## low-cristobalite SiO₂(101) (single-silanol coverage: 4.9 nm⁻²), band of the symmetric C-H stretch of CH3 bonded to N (6 modes per cell) at the reacting site after the step O-H* + HfCp(NMe2)3 → O-Hf(NMe2)3* + CpH, cell area 1.6 nm²
r²SCAN+rVV10 results
remark: such values missed their lab check in r2SCAN+rVV10; the product may have lower forms
harmonic wavenumber of the lowest mode in the band: 2921 cm^-1
ω_harm (highest mode of the band): 2961 cm^-1